Computed values

WRuNi$_{2}$ in I4/mmm was studied in r²SCAN, where its density equals 13.38 g/cm³, its mean distance to the nearest neighbour equals 2.573 Å, its lattice constant a equals 3.639 Å, its lattice constant c equals 7.543 Å and its shortest distance from W to another atom equals 2.573 Å.
Within r2SCAN-L, SnAs$_{2}$S$_{2}$Te$_{2}$ in R3m is found to have a computed band gap of 0.00 eV.